{"compound": "yttrium scandium oxide (YSc3O6)", "space_group": "Ia-3", "system": "Y-site vacancy (V_Y), in the growth regime where the defect forms most readily", "method": "r²SCAN with HSE06 band edges", "defect formation energy E^f for a mid-gap Fermi level [eV]": 2.25}